Computed values

| formula | symmetry | system | functional | work function [eV] |
|---|---|---|---|---|
| Y3Cu4Si4 | Immm | (114) surface | r²SCAN | 3.89 |